compound & space group & case & theory & remark & result \\
\hline
Na$_{2}$Ba$_{2}$UO$_{2}$S$_{4}$ & P$\bar{1}$, triclinic & S-on-O antisite defect & r2SCAN with HSE06 band edges & - & (2+/+) thermodynamic transition level above the valence band edge 0.50 eV; (2+/+) thermodynamic transition level below the conduction band edge 2.06 eV; (+/0) thermodynamic transition level above the valence band edge 0.51 eV; (+/0) thermodynamic transition level below the conduction band edge 2.05 eV \\
zinc orthotitanate & P4$_{3}$22, tetragonal & F substituting for O, 8d: 0.02, 0.26, 0.25 & r2SCAN with HSE06 band edges & further charges may be stable & photoluminescence linewidth at room temperature for recombination of a valence-band hole with the defect in charge state 0 0.60 eV \\
(1 0 $\bar{1}$) La$_{6}$Ir$_{2}$O surface & P2$_{1}$/c, monoclinic & O-terminated, with Ir beneath and, on the other side, Ir-terminated, with La beneath & r2SCAN meta-GGA & - & mean surface energy γ 0.87 J m-2; tensile surface stress averaged over both faces and all in-plane directions -0.4 N/m \\
indium phosphide & - & Cd substituting for In paired with Cd substituting for In & r2SCAN meta-GGA & - & lowest calculated energy vs. the NN pair (charge -2, separation 5.91 Å) -0.10 eV \\
orthorhombic palladium monosilicide & - & dilute Sb solute & r2SCAN meta-GGA & it replaces Si; with a chemical potential of 0.0 eV for the replaced atom & E$_{sol}$ relative to the pure solute element 1.06 eV \\
(1 1 1) CsCl-type MgPd surface & - & terminated by a half-occupied layer of Pd, with Mg beneath & r2SCAN meta-GGA & - & outward relaxation of surface Pd atoms relative to the slab center -0.35 Å \\
(1 1 $\bar{1}$) Cs$_{3}$NaPt$_{2}$(CN)$_{8}$·3H$_{2}$O surface & C2/c, monoclinic & N-terminated, with C, NH, Cs (out of CsC), C, H, Pt (out of PtN), a half-occupied layer of C$_{2}$O$_{2}$, N (out of PtN), C (out of CsC), Cs, N and H beneath & r2SCAN+rVV10 & - & outward relaxation of surface N atoms relative to the slab center -0.07 Å \\
(1 0 0) WNi$_{6}$Ga surface & P4/mmm, tetragonal & WNi$_{2}$Ga-terminated, with 4 Ni beneath & r2SCAN meta-GGA & - & E$_{vac}$ − E$_{F}$ 4.8 eV \\
(1 $\bar{1}$ 0) LaBN$_{2}$ surface & P$\bar{1}$, triclinic & terminated by a half-occupied layer of N, with B beneath, from the bulk band edges & HSE06 hybrid DFT & - & electron affinity (EA) 1.6 eV \\
(0 1 0) chromium diantimonide surface & Pnnm, orthorhombic & Sb-terminated, with Cr beneath & r2SCAN meta-GGA & - & outward relaxation of surface Sb atoms relative to the slab center 0.22 Å \\
W10O29 & P2/m & (10-1) surface, ending in O over O, O, O, WO2, O, W, O, WO, O, WO, O, W, O, WO2, O, O, O, O, O, O, WO2, O, O and W & r2SCAN meta-GGA & - & E$_{vac}$ − E$_{F}$ 6.5 eV \\
hafnium silicate & I4$_{1}$/amd, tetragonal & B substituting for Si paired with La substituting for Hf & HSE06 hybrid DFT & - & E$_{b}$ (energy cost of separating the pair) for E$_{F}$ at midgap -0.08 eV; E$_{b}$ (energy cost of separating the pair) for E$_{F}$ at the CBM -0.08 eV; E$_{b}$ (energy cost of separating the pair) for neutral pair from neutral constituents 1.71 eV \\